DFT results

crystal; space group; system; method; result
YCd2BiO6; R3; -; HSE06; lowest zone-centre optic mode frequency (negative when imaginary) 90.79 cm-1
α-Sr2VO4; -; +3% equibiaxial strain in (001), other strain components zero; PET-OMat-S (machine-learned potential); lowest zone-centre optic mode frequency (negative when imaginary) 51.26 cm-1
HfPtCu2; P4/mmm; -; PBEsol; lowest zone-centre optic mode frequency (negative when imaginary) 88.40 cm-1
Ge4SSeTe2; R-3m; at 1.5 gigapascals; PET-MAD-S 1.6 (machine-learned potential); lowest zone-centre optic mode frequency (negative when imaginary) -118.5 cm-1
CdBeSSe; P-4m2; -; r2SCAN; "lowest zone-centre optic mode frequency (negative when imaginary) 47.40 cm-1; direction-averaged optical dielectric constant 5.752; n_∞ (orientational average) 2.398; Δn (n_e − n_o) 0.075"
lithium triniobate; C2/c; -; r2SCAN; lowest zone-centre optic mode frequency (negative when imaginary) 67.65 cm-1
Zr3SiSe; Cmcm; -; r2SCAN; lowest zone-centre optic mode frequency (negative when imaginary) 80.53 cm-1
Sc2YGaN4; C2/m; on the lattice of Sc2InGaN4; r2SCAN; "lowest zone-centre optic mode frequency (negative when imaginary) 88.86 cm-1; direction-averaged optical dielectric constant 8.662; n_∞ (orientational average) 2.943"
Ba2CdH6; Fm-3m; -; HSE06; lowest zone-centre optic mode frequency (negative when imaginary) 90.84 cm-1
perovskite Ti3AlC; -; biaxial ε_∥ = +1.2%, (001) plane; WC; lowest zone-centre optic mode frequency (negative when imaginary) 219.6 cm-1
Ba3PtO4; I4/mmm; -; HISS; lowest zone-centre optic mode frequency (negative when imaginary) 17.63 cm-1
magnesium metasilicate post-perovskite; -; -; r2SCAN; lowest zone-centre optic mode frequency (negative when imaginary) 206.7 cm-1